At the HSE06 hybrid DFT level, a Pb substitutional on Ga (Pb(Ga)) in wurtzite GaN (charge 0, spin 1/2, about C3v symmetry, nucleus: Ga with 4 N at 1.93 to 1.95 Å, 6.78 Å from the atom with the most spin, mean of 6 alike) shows an e²qQ/h for ⁶⁹Ga of 3.84 MHz, a nuclear quadrupole coupling asymmetry η of 0.34 and a ∫(ρ↑ − ρ↓) dV over the atom's Voronoi cell of 0.001 electrons.